DFT results

1. Rb$_2$P$_3$ [Fmmm, no. 69], electrons in the conduction band: r2SCAN + SOC (remark: The undoped crystal's own electrons and holes change the coefficient by 10 μV/K or more up to 10¹⁸ per cm³ at 900 K, and the second set's often at heavier doping and lower temperature too. Those values hang on the gap, and on giving electrons and holes the same relaxation time. r2SCAN usually makes a gap too narrow. HSE06 gives these bands a gap of 1.35 eV) absolute Seebeck coefficient S(T = 300 K) at doping level N = 1e+18 cm⁻³ -451 μV K⁻¹, absolute Seebeck coefficient S(T = 300 K) at doping level N = 1e+19 cm⁻³ -258 μV K⁻¹, absolute Seebeck coefficient S(T = 300 K) at doping level N = 1e+20 cm⁻³ -98 μV K⁻¹, absolute Seebeck coefficient S(T = 300 K) at doping level N = 1e+21 cm⁻³ -49 μV K⁻¹
2. VHfO$_4$F [C2/m, no. 12], electrons in the conduction band: r2SCAN + SOC absolute Seebeck coefficient S(T = 300 K) at doping level N = 1e+18 cm⁻³ -575 μV K⁻¹, absolute Seebeck coefficient S(T = 300 K) at doping level N = 1e+19 cm⁻³ -378 μV K⁻¹, absolute Seebeck coefficient S(T = 300 K) at doping level N = 1e+20 cm⁻³ -189 μV K⁻¹, absolute Seebeck coefficient S(T = 300 K) at doping level N = 1e+21 cm⁻³ -46 μV K⁻¹
3. TeSO4 [Ima2], electrons: r2SCAN + SOC absolute Seebeck coefficient S(T = 300 K) at doping level N = 1e+18 cm⁻³ -622 μV K⁻¹, absolute Seebeck coefficient S(T = 300 K) at doping level N = 1e+19 cm⁻³ -424 μV K⁻¹, absolute Seebeck coefficient S(T = 300 K) at doping level N = 1e+20 cm⁻³ -229 μV K⁻¹, absolute Seebeck coefficient S(T = 300 K) at doping level N = 1e+21 cm⁻³ -65 μV K⁻¹
4. NiTaB$_2$ [Pnma, no. 62], electrons in the conduction band: r2SCAN + SOC (remark: The undoped crystal's own electrons and holes change the coefficient by 10 μV/K or more up to 10²¹ per cm³ at 300 K, up to 10²¹ at 600 K and up to 10²¹ at 900 K, and the second set's often at heavier doping and lower temperature too. Those values, of which some even have their sign reversed, hang on the overlap, and on giving electrons and holes the same relaxation time. r2SCAN can close a real gap. HSE06 gives these bands no gap) absolute Seebeck coefficient S(T = 300 K) at doping level N = 1e+18 cm⁻³ 1 μV K⁻¹, absolute Seebeck coefficient S(T = 300 K) at doping level N = 1e+19 cm⁻³ 1 μV K⁻¹, absolute Seebeck coefficient S(T = 300 K) at doping level N = 1e+20 cm⁻³ 1 μV K⁻¹, absolute Seebeck coefficient S(T = 300 K) at doping level N = 1e+21 cm⁻³ -1 μV K⁻¹
5. Ga2Te5 [I4/m], holes: r2SCAN + SOC (remark: The undoped crystal's own electrons and holes change the coefficient by 10 μV/K or more up to 10¹⁸ per cm³ at 900 K, and the second set's often at heavier doping and lower temperature too. Those values hang on the gap, and on giving electrons and holes the same relaxation time. r2SCAN usually makes a gap too narrow. HSE06 gives these bands a gap of 1.44 eV) absolute Seebeck coefficient S(T = 300 K) at doping level N = 1e+18 cm⁻³ 631 μV K⁻¹, absolute Seebeck coefficient S(T = 300 K) at doping level N = 1e+19 cm⁻³ 433 μV K⁻¹, absolute Seebeck coefficient S(T = 300 K) at doping level N = 1e+20 cm⁻³ 236 μV K⁻¹, absolute Seebeck coefficient S(T = 300 K) at doping level N = 1e+21 cm⁻³ 57 μV K⁻¹
6. molybdenum(VI) oxide (MoO$_3$) [Pc, no. 7], hole carriers: HSE06 + SOC absolute Seebeck coefficient S(T = 300 K) at doping level N = 1e+18 cm⁻³ 722 μV K⁻¹, absolute Seebeck coefficient S(T = 300 K) at doping level N = 1e+19 cm⁻³ 524 μV K⁻¹, absolute Seebeck coefficient S(T = 300 K) at doping level N = 1e+20 cm⁻³ 334 μV K⁻¹, absolute Seebeck coefficient S(T = 300 K) at doping level N = 1e+21 cm⁻³ 169 μV K⁻¹
7. PdBaNaH$_3$ [P6$_3$/mmc, no. 194], hole carriers: HSE06 + SOC absolute Seebeck coefficient S(T = 300 K) at doping level N = 1e+18 cm⁻³ 559 μV K⁻¹, absolute Seebeck coefficient S(T = 300 K) at doping level N = 1e+19 cm⁻³ 362 μV K⁻¹, absolute Seebeck coefficient S(T = 300 K) at doping level N = 1e+20 cm⁻³ 176 μV K⁻¹, absolute Seebeck coefficient S(T = 300 K) at doping level N = 1e+21 cm⁻³ 48 μV K⁻¹
8. LiGaSi2O6 [C2/c], holes: r2SCAN + SOC absolute Seebeck coefficient S(T = 300 K) at doping level N = 1e+18 cm⁻³ 730 μV K⁻¹, absolute Seebeck coefficient S(T = 300 K) at doping level N = 1e+19 cm⁻³ 532 μV K⁻¹, absolute Seebeck coefficient S(T = 300 K) at doping level N = 1e+20 cm⁻³ 335 μV K⁻¹, absolute Seebeck coefficient S(T = 300 K) at doping level N = 1e+21 cm⁻³ 144 μV K⁻¹
9. Nb2C [P-3m1], electrons: r2SCAN + SOC (remark: The undoped crystal's own electrons and holes change the coefficient by 10 μV/K or more up to 10²¹ per cm³ at 300 K, up to 10²¹ at 600 K and up to 10²¹ at 900 K, and the second set's often at heavier doping and lower temperature too. Those values hang on the overlap, and on giving electrons and holes the same relaxation time. r2SCAN can close a real gap. HSE06 gives these bands no gap) absolute Seebeck coefficient S(T = 300 K) at doping level N = 1e+18 cm⁻³ -24 μV K⁻¹, absolute Seebeck coefficient S(T = 300 K) at doping level N = 1e+19 cm⁻³ -25 μV K⁻¹, absolute Seebeck coefficient S(T = 300 K) at doping level N = 1e+20 cm⁻³ -25 μV K⁻¹, absolute Seebeck coefficient S(T = 300 K) at doping level N = 1e+21 cm⁻³ -25 μV K⁻¹
10. BaTa2O6 [Pbam], holes: HSE06 + SOC absolute Seebeck coefficient S(T = 300 K) at doping level N = 1e+18 cm⁻³ 649 μV K⁻¹, absolute Seebeck coefficient S(T = 300 K) at doping level N = 1e+19 cm⁻³ 452 μV K⁻¹, absolute Seebeck coefficient S(T = 300 K) at doping level N = 1e+20 cm⁻³ 265 μV K⁻¹, absolute Seebeck coefficient S(T = 300 K) at doping level N = 1e+21 cm⁻³ 108 μV K⁻¹
11. bismuth pyrotitanate (Bi$_2$Ti$_2$O$_7$) [C2/m, no. 12], electrons in the conduction band: r2SCAN + SOC absolute Seebeck coefficient S(T = 300 K) at doping level N = 1e+18 cm⁻³ -498 μV K⁻¹, absolute Seebeck coefficient S(T = 300 K) at doping level N = 1e+19 cm⁻³ -304 μV K⁻¹, absolute Seebeck coefficient S(T = 300 K) at doping level N = 1e+20 cm⁻³ -143 μV K⁻¹, absolute Seebeck coefficient S(T = 300 K) at doping level N = 1e+21 cm⁻³ -57 μV K⁻¹
12. zircon-type scandium phosphate, electrons in the conduction band: HSE06 + SOC absolute Seebeck coefficient S(T = 300 K) at doping level N = 1e+18 cm⁻³ -802 μV K⁻¹, absolute Seebeck coefficient S(T = 300 K) at doping level N = 1e+19 cm⁻³ -604 μV K⁻¹, absolute Seebeck coefficient S(T = 300 K) at doping level N = 1e+20 cm⁻³ -406 μV K⁻¹, absolute Seebeck coefficient S(T = 300 K) at doping level N = 1e+21 cm⁻³ -207 μV K⁻¹
13. tantala (Ta$_2$O$_5$) [C2/m, no. 12], hole carriers: HSE06 + SOC absolute Seebeck coefficient S(T = 300 K) at doping level N = 1e+18 cm⁻³ 662 μV K⁻¹, absolute Seebeck coefficient S(T = 300 K) at doping level N = 1e+19 cm⁻³ 463 μV K⁻¹, absolute Seebeck coefficient S(T = 300 K) at doping level N = 1e+20 cm⁻³ 266 μV K⁻¹, absolute Seebeck coefficient S(T = 300 K) at doping level N = 1e+21 cm⁻³ 96 μV K⁻¹
14. AgYSe$_2$ [P2$_1$2$_1$2$_1$, no. 19], electrons in the conduction band: r2SCAN + SOC absolute Seebeck coefficient S(T = 300 K) at doping level N = 1e+18 cm⁻³ -573 μV K⁻¹, absolute Seebeck coefficient S(T = 300 K) at doping level N = 1e+19 cm⁻³ -376 μV K⁻¹, absolute Seebeck coefficient S(T = 300 K) at doping level N = 1e+20 cm⁻³ -186 μV K⁻¹, absolute Seebeck coefficient S(T = 300 K) at doping level N = 1e+21 cm⁻³ -50 μV K⁻¹
15. AuNbP$_2$O$_8$ [C2/m, no. 12], electrons in the conduction band: r2SCAN + SOC absolute Seebeck coefficient S(T = 300 K) at doping level N = 1e+18 cm⁻³ -576 μV K⁻¹, absolute Seebeck coefficient S(T = 300 K) at doping level N = 1e+19 cm⁻³ -378 μV K⁻¹, absolute Seebeck coefficient S(T = 300 K) at doping level N = 1e+20 cm⁻³ -185 μV K⁻¹, absolute Seebeck coefficient S(T = 300 K) at doping level N = 1e+21 cm⁻³ -84 μV K⁻¹
16. ScLaTeO$_6$ [P$\bar{3}$1c, no. 163], electrons in the conduction band: r2SCAN + SOC absolute Seebeck coefficient S(T = 300 K) at doping level N = 1e+18 cm⁻³ -516 μV K⁻¹, absolute Seebeck coefficient S(T = 300 K) at doping level N = 1e+19 cm⁻³ -323 μV K⁻¹, absolute Seebeck coefficient S(T = 300 K) at doping level N = 1e+20 cm⁻³ -167 μV K⁻¹, absolute Seebeck coefficient S(T = 300 K) at doping level N = 1e+21 cm⁻³ -105 μV K⁻¹